Computed values

RPBE//r²SCAN+rVV10 gives the etch step HCl(g) → Cl (on 1 Ti) + H (on 1 O) (HCl splitting its H-Cl bond, starting over Ti and O) on fluorinated anatase TiO2(001), with 4.7 terminal F per nm² (1.28 nm² cell) (remark: not checked against measurements; other bonds change too) an energy change for the same dissociation on going from isolated reactants to the most stable product identified (whose bonding need not match the equation) of 0.08 eV.